Simulation summary

* RhPd2Ga8 [C2/m]: r2SCAN C46 13.9 GPa
* Cd2Re2O7 [Fd-3m]: r2SCAN C11 282 GPa, C12 126 GPa, C44 98.6 GPa
* Y2Co2Zn [C2/c]: r2SCAN C46 3.5 GPa
* SrCu(SO4)2 [P-1]: r2SCAN C44 30.0 GPa, C55 39.4 GPa, C66 40.0 GPa, C14 -12.2 GPa, C15 -2.6 GPa, C16 6.8 GPa
* Re3Se4Cl [P-1]: r2SCAN+rVV10 C11 132 GPa, C12 13.5 GPa, C13 14.0 GPa, C22 127 GPa, C23 15.8 GPa, C33 39.6 GPa
* C40H24S2 [P-1]: r2SCAN+rVV10 C44 3.0 GPa, C55 5.9 GPa, C66 5.8 GPa, C14 -0.6 GPa, C15 2.2 GPa, C16 1.5 GPa
* K4Ni3O6 [P1]: r2SCAN+U C45 -2.6 GPa, C46 -0.6 GPa, C56 0.8 GPa
* GdGaGe2O7 [P21/c]: r2SCAN C46 -3.4 GPa